DFT results

Task: estimate the r2SCAN meta-GGA result for Si on Hf's site next to interstitial Cu in monoclinic HfO2 (P21/c) (charge +3, atom: Cu with 5 O at 1.82 to 2.35 Å, 1 Si at 2.55 Å and 1 Hf at 2.73 Å, part of the defect).
Answer: ground-state Bader charge of Cu 1.18 e

Q: What does r2SCAN on r2SCAN+rVV10 geometries give for a surface Cu atom (bonded to 9 Cu, and to Bi of the adsorbate; level with the adsorbate-free surface's top heavy atom; one of 3 alike) beside reacted BiCl3 (split into Bi (on Cu) and 3 × Cl (on Cu)) on adsorbate-free Cu(111) (areal coverage of 1.14 per square nanometer) (remark: other products may be lower)?
A: The ground-state Bader charge of Cu is -0.09 e and the QTAIM charge of Cu in the presence of the core hole, including the hole's charge is 0.42 e.